Computed values

DFT (PBEsol) predicts that fcc lanthanum metal has an electronic density of states near the Fermi level (within about 0.4 eV) of 1.612 states/eV per atom, a direction-averaged Drude plasma frequency of 5.868 eV and a direction-averaged ρλ of 7.266 10⁻¹⁶ Ω m².
r²SCAN+rVV10 gives Li2Mg2BiAs (space group P4mm) (1 + 1 superlattice) an electronic density of states near the Fermi level (within about 0.4 eV) of 0.135 states/eV per atom.
DFT (PBE) gives BaNiPdAs2 (space group P21/m) (superlattice with 1/1 periodicity) a volume per atom of 21.5 Å^3/atom.
PBE+D4 predicts that a two-dimensional structure of anhydrous magnesium chloride (parallel bilayer, Cl-on-Cl stacking) has an electron affinity of 2.27 eV.
HSE03 gives a sheet of AsSbSe2Te a computed band-gap energy of 1.10 eV.
SevenNet-0 (machine-learned potential) gives tetragonal AISe a formation energy per atom of -0.43 eV atom⁻¹. In experiments on it, the formation enthalpy is -241.8 kJ/mol.
DFT (PBEsol) predicts that IrCoSi2 (space group Pmc21) has an electronic density of states near the Fermi level (within about 0.4 eV) of 0.427 states/eV per atom.
DFT-LDA predicts that ordered PtS0.75SeTe0.25 (space group P3m1) has a volume per atom of 19.3 Å^3/atom.